r2SCAN meta-GGA run on KAgCdSeS in P-1, triclinic finished: mean distance from S to its 3 nearest neighbours = 2.523 Å
PET-OMat-S (machine-learned potential) run on Hf2Ti2CN in Pm, monoclinic (remark: without LO-TO splitting) finished: highest zone-center phonon = 628 cm-1
HISS run on copper indium tin antimonide Cu2In2SnSb in P-4m2, tetragonal finished: volume = 21.9 Å³/atom
r²SCAN+D4 run on wurtz-stannite AgCd2GaSe4 finished: hole mass (harmonic mean over directions) = 0.293 m_e